DFT results

crystal, symmetry, case, theory, V/N [Å3/atom]
tetragonal SrHfO3, I4/mcm, -0.75% biaxial strain in the (110) plane, r²SCAN, 13.5